interstitial H in a non-crystalline In-Ga-Zn mixed oxide (In:Ga:Zn = 10:1:1 by moles of metal), q = -1, O–H group with O–In = 2.20, 2.22, 2.25 Å and H···O = 1.96 Å to the next O / r2SCAN meta-GGA (remark: a learned potential made the glass; this method's wavenumbers just missed their lab check) / calculated harmonic O-H stretch frequency: 3634 cm^-1 / oxygen–hydrogen bond length: 0.971 Å / net charge on H by Bader partitioning: 0.58 e
interstitial H in amorphous In-Zn oxide (In:Zn = 1:3), charge -1, as a hydroxyl whose O is bonded to Zn at 1.92 Å, Zn at 2.13 Å, with the next O 2.06 Å from H / r2SCAN meta-GGA (remark: a learned potential made the glass; this method's wavenumbers just missed their lab check) / calculated harmonic O-H stretch frequency: 3666 cm^-1 / oxygen–hydrogen bond length: 0.967 Å / net charge on H by Bader partitioning: 0.57 e
interstitial H in a non-crystalline In-Ga-Zn mixed oxide (In:Ga:Zn = 1:3:6 by moles of metal), hydroxyl O bridging Zn at 1.94 Å, In at 2.19 Å and Ga at 2.32 Å, 1.68 Å between H and the next-closest O, defect in the -1 state / r2SCAN meta-GGA (remark: a learned potential made the glass; this method's wavenumbers just missed their lab check) / calculated harmonic O-H stretch frequency: 3205 cm^-1 / oxygen–hydrogen bond length: 0.989 Å / net charge on H by Bader partitioning: 0.62 e
interstitial H in amorphous Ga2O3, charge -1, as a hydroxyl whose O is bonded to Ga at 1.88 Å, Ga at 1.92 Å, with the next O 2.56 Å from H / r2SCAN meta-GGA (remark: a learned potential made the glass; this method's wavenumbers just missed their lab check) / calculated harmonic O-H stretch frequency: 2732 cm^-1 / oxygen–hydrogen bond length: 1.012 Å / net charge on H by Bader partitioning: 0.50 e
hydrogen interstitial defect in a-Ga-Zn-O, Ga/Zn = 1/5, q = +1, O–H group with O–Zn = 1.98, 2.02, 2.03 Å and H···O = 1.65 Å to the next O / r2SCAN meta-GGA (remark: a learned potential made the glass; this method's wavenumbers just missed their lab check) / calculated harmonic O-H stretch frequency: 2863 cm^-1 / oxygen–hydrogen bond length: 1.008 Å / net charge on H by Bader partitioning: 0.62 e
interstitial H in amorphous In-Ga-Zn oxide (In:Ga:Zn = 2:2:1), charge -1, as a hydroxyl whose O is bonded to In at 2.22 Å, Ga at 2.26 Å, In at 2.35 Å, with the next O 2.04 Å from H / r2SCAN meta-GGA (remark: a learned potential made the glass; this method's wavenumbers just missed their lab check) / calculated harmonic O-H stretch frequency: 3637 cm^-1 / oxygen–hydrogen bond length: 0.971 Å / net charge on H by Bader partitioning: 0.59 e
interstitial H in a non-crystalline In-Ga-Zn mixed oxide (In:Ga:Zn = 5:1:6 by moles of metal), +1 charge state, OH with O bonded to In×2 (2.15/2.20 Å) and Zn (2.27 Å), d(H···O) = 2.14 Å to the next O / r2SCAN meta-GGA (remark: a learned potential made the glass; this method's wavenumbers just missed their lab check) / calculated harmonic O-H stretch frequency: 3607 cm^-1 / oxygen–hydrogen bond length: 0.973 Å / net charge on H by Bader partitioning: 0.59 e
interstitial H in a non-crystalline In-Ga-Zn mixed oxide (In:Ga:Zn = 2:1:1 by moles of metal), charge state q = -1, hydroxyl with r(O–Zn) = 2.09 Å, r(O–In) = 2.32, 2.33 Å and r(H···O) = 1.72 Å to the next O / r2SCAN meta-GGA (remark: a learned potential made the glass; this method's wavenumbers just missed their lab check) / calculated harmonic O-H stretch frequency: 3215 cm^-1 / oxygen–hydrogen bond length: 0.990 Å / net charge on H by Bader partitioning: 0.60 e
interstitial H in amorphous Ga-Zn oxide (Ga:Zn = 1:2), charge +1, as a hydroxyl whose O is bonded to Ga at 1.88 Å, Zn at 1.98 Å, with the next O 1.5 Å from H / r2SCAN meta-GGA (remark: a learned potential made the glass; this method's wavenumbers just missed their lab check) / calculated harmonic O-H stretch frequency: 2368 cm^-1 / oxygen–hydrogen bond length: 1.037 Å / net charge on H by Bader partitioning: 0.63 e
hydrogen interstitial defect in a-In-Ga-O, In/Ga = 2/1, q = +1, hydroxyl site: O coordinated by In (2.15 Å), In (2.16 Å), next O 2.22 Å away from H / r2SCAN meta-GGA (remark: a learned potential made the glass; this method's wavenumbers just missed their lab check) / calculated harmonic O-H stretch frequency: 3666 cm^-1 / oxygen–hydrogen bond length: 0.969 Å / net charge on H by Bader partitioning: 0.56 e
interstitial H in a non-crystalline In-Ga-Zn mixed oxide (In:Ga:Zn = 1:1:2 by moles of metal), charge state q = +1, hydroxyl with r(O–Zn) = 1.98 Å, r(O–In) = 2.19, 2.53 Å and r(H···O) = 2.46 Å to the next O / r2SCAN meta-GGA (remark: a learned potential made the glass; this method's wavenumbers just missed their lab check) / calculated harmonic O-H stretch frequency: 3684 cm^-1 / oxygen–hydrogen bond length: 0.970 Å / net charge on H by Bader partitioning: 0.58 e
H at an interstitial site in a-In$_2$O$_3$, q = -1, O–H group with O–In = 2.15, 2.20, 2.29 Å and H···O = 1.97 Å to the next O / r2SCAN meta-GGA (remark: a learned potential made the glass; this method's wavenumbers just missed their lab check) / calculated harmonic O-H stretch frequency: 3446 cm^-1 / oxygen–hydrogen bond length: 0.978 Å / net charge on H by Bader partitioning: 0.60 e
H interstitial in low-density amorphous InGaZnO$_4$ (5.24 g/cm³), q = +1, O–H group with O–Zn = 2.00, 2.06, 2.11 Å and H···O = 1.75 Å to the next O / r2SCAN meta-GGA (remark: a learned potential made the glass; this method's wavenumbers just missed their lab check) / calculated harmonic O-H stretch frequency: 3266 cm^-1 / oxygen–hydrogen bond length: 0.988 Å / net charge on H by Bader partitioning: 0.61 e
hydrogen interstitial defect in a-In-Zn-O, In/Zn = 5/1, charge state q = +1, hydroxyl with r(O–Zn) = 2.04 Å, r(O–In) = 2.23, 2.36 Å and r(H···O) = 1.75 Å to the next O / r2SCAN meta-GGA (remark: a learned potential made the glass; this method's wavenumbers just missed their lab check) / calculated harmonic O-H stretch frequency: 3177 cm^-1 / oxygen–hydrogen bond length: 0.992 Å / net charge on H by Bader partitioning: 0.60 e
interstitial H in a non-crystalline In-Ga-Zn mixed oxide (In:Ga:Zn = 1:2:1 by moles of metal), total charge -1, hydroxyl O with neighbours Ga (1.93 Å) and In (2.33 Å), 1.82 Å between H and the next O / r2SCAN meta-GGA (remark: a learned potential made the glass; this method's wavenumbers just missed their lab check) / calculated harmonic O-H stretch frequency: 3485 cm^-1 / oxygen–hydrogen bond length: 0.975 Å / net charge on H by Bader partitioning: 0.60 e
hydrogen interstitial defect in a-Ga-Zn-O, Ga/Zn = 5/1, q = +1, hydroxyl site: O coordinated by Ga (1.89 Å), Ga (1.90 Å), next O 1.61 Å away from H / r2SCAN meta-GGA (remark: a learned potential made the glass; this method's wavenumbers just missed their lab check) / calculated harmonic O-H stretch frequency: 2900 cm^-1 / oxygen–hydrogen bond length: 1.004 Å / net charge on H by Bader partitioning: 0.64 e
interstitial H in a non-crystalline In-Ga-Zn mixed oxide (In:Ga:Zn = 4:2:3 by moles of metal), q = +1, O–H group with O–In = 2.23, 2.26, 2.31 Å and H···O = 1.82 Å to the next O / r2SCAN meta-GGA (remark: a learned potential made the glass; this method's wavenumbers just missed their lab check) / calculated harmonic O-H stretch frequency: 3156 cm^-1 / oxygen–hydrogen bond length: 0.995 Å / net charge on H by Bader partitioning: 0.61 e
interstitial H in a non-crystalline In-Ga-Zn mixed oxide (In:Ga:Zn = 3:1:2 by moles of metal), q = +1, O–H group with O–Zn = 2.01, 2.04, 2.08 Å and H···O = 1.53 Å to the next O / r2SCAN meta-GGA (remark: a learned potential made the glass; this method's wavenumbers just missed their lab check) / calculated harmonic O-H stretch frequency: 2831 cm^-1 / oxygen–hydrogen bond length: 1.007 Å / net charge on H by Bader partitioning: 0.61 e
interstitial H in a non-crystalline In-Ga-Zn mixed oxide (In:Ga:Zn = 1:1:4 by moles of metal), net charge +1, hydroxide with Zn–O = 2.01 and 2.27 Å, In–O = 2.19 Å, shortest noncovalent H···O distance 1.78 Å / r2SCAN meta-GGA (remark: a learned potential made the glass; this method's wavenumbers just missed their lab check) / calculated harmonic O-H stretch frequency: 3424 cm^-1 / oxygen–hydrogen bond length: 0.978 Å / net charge on H by Bader partitioning: 0.60 e
interstitial H in a non-crystalline In-Ga-Zn mixed oxide (In:Ga:Zn = 5:1:3 by moles of metal), q = -1, O–H group with O–Zn = 2.00, 2.11, 2.16 Å and H···O = 1.78 Å to the next O / r2SCAN meta-GGA (remark: a learned potential made the glass; this method's wavenumbers just missed their lab check) / calculated harmonic O-H stretch frequency: 3220 cm^-1 / oxygen–hydrogen bond length: 0.991 Å / net charge on H by Bader partitioning: 0.60 e
hydrogen interstitial defect in a-In-Ga-O, In/Ga = 1/1, total charge +1, hydroxyl O with neighbours Ga (1.88 Å) and In (2.12 Å), 1.69 Å between H and the next O / r2SCAN meta-GGA (remark: a learned potential made the glass; this method's wavenumbers just missed their lab check) / calculated harmonic O-H stretch frequency: 3109 cm^-1 / oxygen–hydrogen bond length: 0.994 Å / net charge on H by Bader partitioning: 0.63 e
hydrogen interstitial defect in a-In-Zn-O, In/Zn = 2/1, q = +1, O–H group with O–In = 2.23, 2.25, 2.29 Å and H···O = 1.74 Å to the next O / r2SCAN meta-GGA (remark: a learned potential made the glass; this method's wavenumbers just missed their lab check) / calculated harmonic O-H stretch frequency: 3167 cm^-1 / oxygen–hydrogen bond length: 0.993 Å / net charge on H by Bader partitioning: 0.61 e
interstitial H in amorphous In-Ga-Zn oxide (In:Ga:Zn = 2:1:2), charge +1, as a hydroxyl whose O is bonded to Zn at 1.96 Å, Zn at 2.01 Å, In at 2.28 Å, with the next O 1.97 Å from H / r2SCAN meta-GGA (remark: a learned potential made the glass; this method's wavenumbers just missed their lab check) / calculated harmonic O-H stretch frequency: 3422 cm^-1 / oxygen–hydrogen bond length: 0.981 Å / net charge on H by Bader partitioning: 0.61 e
hydrogen interstitial defect in a-In-Ga-O, In/Ga = 3/1, total charge -1, hydroxyl O with neighbours Ga (1.82 Å) and In (2.27 Å), 1.74 Å between H and the next O / r2SCAN meta-GGA (remark: a learned potential made the glass; this method's wavenumbers just missed their lab check) / calculated harmonic O-H stretch frequency: 3125 cm^-1 / oxygen–hydrogen bond length: 0.995 Å / net charge on H by Bader partitioning: 0.61 e